## Zr4InSiC2 (P-6m2), neutral C interstitial, 32-atom cell
HSE results
DOS near E_F (about ±0.4 eV): 0.280 states/eV per atom